First-principles data

- NZP (sodium dizirconium tris(phosphate)), hole transport: HSE06+SOC Seebeck coefficient at 600 K and a carrier concentration of 1e+18 cm⁻³ 684 μV K⁻¹, Seebeck coefficient at 600 K and a carrier concentration of 1e+19 cm⁻³ 486 μV K⁻¹, Seebeck coefficient at 600 K and a carrier concentration of 1e+20 cm⁻³ 290 μV K⁻¹, Seebeck coefficient at 600 K and a carrier concentration of 1e+21 cm⁻³ 104 μV K⁻¹
- orthorhombic AgBiZrS<sub>4</sub> in Imma, hole transport: r²SCAN+SOC (remark: The undoped crystal's own electrons and holes change the coefficient by 10 μV/K or more up to 10¹⁸ per cm³ at 900 K, and the second set's often at heavier doping and lower temperature too. Those values hang on the gap, and on giving electrons and holes the same relaxation time. r2SCAN usually makes a gap too narrow. HSE06 gives these bands a gap of 1.32 eV) Seebeck coefficient at 600 K and a carrier concentration of 1e+18 cm⁻³ 608 μV K⁻¹, Seebeck coefficient at 600 K and a carrier concentration of 1e+19 cm⁻³ 411 μV K⁻¹, Seebeck coefficient at 600 K and a carrier concentration of 1e+20 cm⁻³ 223 μV K⁻¹, Seebeck coefficient at 600 K and a carrier concentration of 1e+21 cm⁻³ 65 μV K⁻¹
- Ca3WO6 in C2/m, electrons: HSE06+SOC Seebeck coefficient at 600 K and a carrier concentration of 1e+18 cm⁻³ -711 μV K⁻¹, Seebeck coefficient at 600 K and a carrier concentration of 1e+19 cm⁻³ -513 μV K⁻¹, Seebeck coefficient at 600 K and a carrier concentration of 1e+20 cm⁻³ -317 μV K⁻¹, Seebeck coefficient at 600 K and a carrier concentration of 1e+21 cm⁻³ -137 μV K⁻¹
- half-Heusler titanium cobalt antimonide in F-43m, electron carriers: r²SCAN+SOC (remark: The undoped crystal's own electrons and holes change the coefficient by 10 μV/K or more up to 10¹⁹ per cm³ at 900 K, and the second set's often at heavier doping and lower temperature too. Those values hang on the gap, and on giving electrons and holes the same relaxation time. HSE06 gives these bands a gap of 1.40 eV) Seebeck coefficient at 600 K and a carrier concentration of 1e+18 cm⁻³ -774 μV K⁻¹, Seebeck coefficient at 600 K and a carrier concentration of 1e+19 cm⁻³ -576 μV K⁻¹, Seebeck coefficient at 600 K and a carrier concentration of 1e+20 cm⁻³ -378 μV K⁻¹, Seebeck coefficient at 600 K and a carrier concentration of 1e+21 cm⁻³ -190 μV K⁻¹
- monoclinic KPrPdO<sub>3</sub> in C2/m, electron carriers: r²SCAN+SOC (remark: The undoped crystal's own electrons and holes change the coefficient by 10 μV/K or more up to 10¹⁸ per cm³ at 600 K and up to 10¹⁹ at 900 K, and the second set's often at heavier doping and lower temperature too. Those values hang on the gap, and on giving electrons and holes the same relaxation time. r2SCAN usually makes a gap too narrow. In the DFT code and without spin-orbit coupling, HSE06 gives these bands a gap of 2.33 eV) Seebeck coefficient at 600 K and a carrier concentration of 1e+18 cm⁻³ -656 μV K⁻¹, Seebeck coefficient at 600 K and a carrier concentration of 1e+19 cm⁻³ -475 μV K⁻¹, Seebeck coefficient at 600 K and a carrier concentration of 1e+20 cm⁻³ -278 μV K⁻¹, Seebeck coefficient at 600 K and a carrier concentration of 1e+21 cm⁻³ -92 μV K⁻¹
- tetragonal MgBeSn<sub>2</sub>P<sub>4</sub> in I-4, hole transport: r²SCAN+SOC Seebeck coefficient at 600 K and a carrier concentration of 1e+18 cm⁻³ 636 μV K⁻¹, Seebeck coefficient at 600 K and a carrier concentration of 1e+19 cm⁻³ 438 μV K⁻¹, Seebeck coefficient at 600 K and a carrier concentration of 1e+20 cm⁻³ 251 μV K⁻¹, Seebeck coefficient at 600 K and a carrier concentration of 1e+21 cm⁻³ 99 μV K⁻¹
- monoclinic barium dioxide in C2/c, hole transport: r²SCAN+SOC Seebeck coefficient at 600 K and a carrier concentration of 1e+18 cm⁻³ 847 μV K⁻¹, Seebeck coefficient at 600 K and a carrier concentration of 1e+19 cm⁻³ 649 μV K⁻¹, Seebeck coefficient at 600 K and a carrier concentration of 1e+20 cm⁻³ 451 μV K⁻¹, Seebeck coefficient at 600 K and a carrier concentration of 1e+21 cm⁻³ 257 μV K⁻¹
- K3(B12H12)I in R-3m, electrons: HSE06+SOC Seebeck coefficient at 600 K and a carrier concentration of 1e+18 cm⁻³ -475 μV K⁻¹, Seebeck coefficient at 600 K and a carrier concentration of 1e+19 cm⁻³ -281 μV K⁻¹, Seebeck coefficient at 600 K and a carrier concentration of 1e+20 cm⁻³ -112 μV K⁻¹
- orthorhombic dibarium silicate in Pnma, electron carriers: r²SCAN+SOC Seebeck coefficient at 600 K and a carrier concentration of 1e+18 cm⁻³ -553 μV K⁻¹, Seebeck coefficient at 600 K and a carrier concentration of 1e+19 cm⁻³ -357 μV K⁻¹, Seebeck coefficient at 600 K and a carrier concentration of 1e+20 cm⁻³ -179 μV K⁻¹, Seebeck coefficient at 600 K and a carrier concentration of 1e+21 cm⁻³ -100 μV K⁻¹
- monoclinic Na<sub>2</sub>BaSi<sub>2</sub>O<sub>6</sub> in P2<sub>1</sub>, electron carriers: HSE06+SOC Seebeck coefficient at 600 K and a carrier concentration of 1e+18 cm⁻³ -482 μV K⁻¹, Seebeck coefficient at 600 K and a carrier concentration of 1e+19 cm⁻³ -287 μV K⁻¹, Seebeck coefficient at 600 K and a carrier concentration of 1e+20 cm⁻³ -116 μV K⁻¹
- hexagonal Ba<sub>4</sub>Nb<sub>2</sub>O<sub>9</sub> in P6<sub>3</sub>/m, hole transport: r²SCAN+SOC (remark: The holes are so heavy that they may hop rather than move in bands, which the calculation assumes) Seebeck coefficient at 600 K and a carrier concentration of 1e+18 cm⁻³ 808 μV K⁻¹, Seebeck coefficient at 600 K and a carrier concentration of 1e+19 cm⁻³ 609 μV K⁻¹, Seebeck coefficient at 600 K and a carrier concentration of 1e+20 cm⁻³ 411 μV K⁻¹, Seebeck coefficient at 600 K and a carrier concentration of 1e+21 cm⁻³ 211 μV K⁻¹
- defect chalcopyrite zinc gallium telluride, hole transport: HSE06+SOC Seebeck coefficient at 600 K and a carrier concentration of 1e+18 cm⁻³ 556 μV K⁻¹, Seebeck coefficient at 600 K and a carrier concentration of 1e+19 cm⁻³ 361 μV K⁻¹, Seebeck coefficient at 600 K and a carrier concentration of 1e+20 cm⁻³ 182 μV K⁻¹, Seebeck coefficient at 600 K and a carrier concentration of 1e+21 cm⁻³ 63 μV K⁻¹